First-principles data

Crystal; Symmetry; Case; Method; Remark; Result
InAu2AsS4; P1, no. 1; at 4 GPa; DFT-PBEsol; doubtful; static k value 21
calcium silver copper sulfide Ca2AgCuS4; C2/m, no. 12; -; PET-OMAD-S (machine-learned potential); -; volume 20 Å³ per atom
LiAlSe2; P-3m1; -; PET-OMAD-S (machine-learned potential); -; "G_H 32.65 GPa; aggregate Young's modulus Y (VRH) 81.70 GPa; c11 119.0 GPa; c12 42.42 GPa; c13 19.40 GPa; c33 98.35 GPa"
Na2In2OSe3; C2; -; r2SCAN+D4; without LO-TO splitting; highest optical phonon frequency at Γ 531 cm⁻¹
tantalum niobium phosphide TaNb2P3; I4_1md, no. 109; -; MACE-MPA-0 (machine-learned potential); -; lowest q = 0 optical phonon frequency ν_opt (minus sign if imaginary) 58.13 cm⁻¹
Ba3Sr3As2PBr3; Cm, no. 8; -; optB88-vdW; -; calculated electronic band gap 1.3 eV
Ga5PAs3Sb; Imm2, no. 44; on the lattice of Al5PAs3Sb; SCAN+rVV10; -; calculated minimum vertical band gap 0.444 eV
intermetallic TaWTi; Amm2, no. 38; -; EAM (force field); -; bulk elastic modulus 179 GPa
Hg3S2Se; Cmc2_1, no. 36; -; SevenNet-l3i5 (machine-learned potential); -; lowest q = 0 optical phonon frequency ν_opt (minus sign if imaginary) 21.04 cm⁻¹
intermetallic HfRu2In; Fm-3m, no. 225; -; TM; -; "density of states N(E) averaged over approximately E_F ± 0.2 eV 1.049 states/eV per atom; average v_F 2.835 10⁵ m/s"
Ti2SiN; R-3m, no. 166; -; DFT (LDA); -; formation energy from the elements -1.4 eV atom⁻¹
intermetallic LaIrAl5; P4/mmm, no. 123; -; PET-OMAD-S (machine-learned potential); without LO-TO splitting; highest optical phonon frequency at Γ 369 cm⁻¹